monoclinic hafnium oxide, interstitial Ir, N↑ − N↓ equivalent to 1 μB at q = 0 and 0 μB at q = -1, higher-lying local minimum at q = 0
functional: HISS
remark: one charge is never the lowest (negative U); such values missed their lab check
emission FWHM at 0 K for electron capture in charge state 0: 0.53 eV